crystal, space group, theory, result
Rb2CdSnBr6, "R-3, #148", r2SCAN+rVV10, density of states effective mass for electrons 0.71 m0; CB effective density of states at 300 K 1.5e+19 per cm³; energy difference between the first and second conduction bands 1.92 eV; hole effective mass mh* 0.75 m0; mdh* 2.4 m0; effective density of states at the valence band edge at 300 K 9.5e+19 per cm³
Rb3CaCr2Br9, P-3m1, r2SCAN+U+rVV10, atomic volume 31 Å³/atom